Calculated properties

- NaRu2P2 (space group I4/mmm, tetragonal): r²SCAN formation energy from the elements -0.70 eV per atom
- VWO4 (space group Pna2_1, orthorhombic): r2SCAN+U formation energy from the elements -2.28 eV per atom
- Ca2La3Sb3 (space group P63/mcm): r2SCAN+rVV10 formation energy from the elements -1.14 eV per atom
- C12H8Br2N4Ni (space group Pnnm): r2SCAN+rVV10 formation energy from the elements 0.01 eV per atom